Simulation summary

PET-OMat-S (machine-learned potential) predicts that MoRh2Cu (space group Pmmm) has a bulk modulus of 224 GPa. r²SCAN predicts that GaSb (space group P42/mnm) has a formation energy of -0.15 eV per atom. Experimentally, GaSb (F-43m) has a formation enthalpy of -41.86 kJ/mol (298 K). MACE-MPA-0 (machine-learned potential) gives BeHg₄S₄Se (space group R3m) an elastic constant C44 of 15.50 GPa, a Poisson's ratio (Hill average) of 0.358, a longitudinal speed of sound in a polycrystal of 3.375 km/s, a transverse speed of sound in a polycrystal of 1.589 km/s and an elastic Debye temperature of 182.0 K. r2SCAN+D4 predicts that Cs₄Si₂As₃P (space group Cm) has a hole mass (harmonic mean over directions) of 0.784 m_e. r²SCAN predicts that Mo₂Si₃C₅ (space group R3m) (+2% biaxial strain in the (0001) plane) has a density of states within about 0.2 eV of the Fermi level of 0.340 states/eV per atom, an energy relative to the unstrained cell of 12.26 meV/atom and a mean in-plane stress, positive in tension of 8.542 GPa. rVV10 gives PtHf₃S₃Se₅ (space group P3m1) (+1% biaxial strain in the (0001) plane) an energy relative to the unstrained cell of 2.165 meV/atom and a mean in-plane stress, positive in tension of 1.440 GPa. PBEsol predicts that Sr2Ca2Bi2S (space group I4/mmm) (-3% uniaxial strain along [001]) (remark: without LO-TO splitting) has a highest zone-center phonon of 387 cm⁻¹. PET-OMAD-S (machine-learned potential) predicts that alpha-silver gallium oxide (space group R3̄m) (-1% biaxial strain in the (0001) plane) has an energy relative to the unstrained cell of 2.242 meV/atom and a mean in-plane stress, positive in tension of -3.055 GPa. HSE06 gives AlInSc₄ (space group P6̄m2) (remark: without LO-TO splitting) a highest zone-center phonon of 282 cm⁻¹. SevenNet-l3i5+D3(BJ) (machine-learned potential) gives Cd₂Sn₂As₂BiSb (space group C2) (at 1 GPa) (remark: doubtful: it relaxed to a cell whose proportions differ from the given one's by over 8%; without LO-TO splitting) a highest zone-center phonon of 204 cm⁻¹. ωB97X predicts that ZnMgO₂ (space group R3m) (at 2 GPa) has a calculated band gap of 8.43 eV. Measurements on Mg0.5Zn0.5O (alloy) find a band gap of 4.5 eV (film, metastable solid solution). HSE06 gives ScZr2N2 (space group Immm) a calculated band gap of 0.00 eV.